Computed values

MACE-MPA-0 (machine-learned potential) gives CrPt₆Ru₂ (C2/m, monoclinic) (remark: not the ground state) a lowest Γ-point phonon frequency excluding acoustic modes (imaginary reported as negative) of 55.90 1/cm.
r2SCAN meta-GGA predicts that AlNTi₂ MAX phase (-1.5% (112̄0) biaxial strain) has a lattice constant a of 2.954 angstrom, a c lattice constant of 13.41 angstrom, a volumetric mass density of 4.432 g/cm^3, an avg. NN distance rNN of 2.239 angstrom, a shortest Al–neighbor distance in the first coordination shell of 2.781 angstrom and a longest center-to-vertex distance in the Al coordination polyhedron of 3.005 angstrom. In the lab, unstrained AlNTi2 (H phase, P63/mmc) shows a = 2.991, c = 13.619 Å and a density of 4.3 g/cm³ (from X-ray lattice parameters).
MS0 gives CrS₈TiZr₂ (P3̄m1, trigonal) (remark: doubtful: it includes the strain energy of another functional's geometry) a formation energy of -1.31 eV atom⁻¹.
HSE06 hybrid DFT predicts that Mn₄Pt₃ (R3, rhombohedral) (at 20 gigapascals) (remark: not the ground state) has a total magnetic moment per atom of 2.46 μ_B/atom.
HSE06 hybrid DFT gives ScGa2BN4 (R3m) a volumetric mass density of 4.856 g/cm^3, an avg. NN distance rNN of 1.819 angstrom, a lattice constant a of 3.115 angstrom, a c lattice constant of 30.68 angstrom and an average of the 4 shortest interatomic distances from the Ga site of 1.924 angstrom.
DFT (PBEsol) predicts that AgHfMgY (P4mm, tetragonal) (in the unit cell of MgHfZrAg) has a reflectance at 589 nm of 64.04 %, an optical constant n at 589 nm of 2.843, a 589 nm extinction coefficient of 4.106, an optical constant n at 193 nm of 1.050 and a 193 nm extinction coefficient of 1.846.
r2SCAN meta-GGA gives MnRu2Zn (Fm-3m) (remark: not the ground state; doubtful) a total magnetic moment per atom of 0.50 μ_B/atom.
PET-MAD-S 1.6 (machine-learned potential) predicts that CHf₄N₃ (Cmmm, orthorhombic) has a V/N of 11.9 Å³ per atom.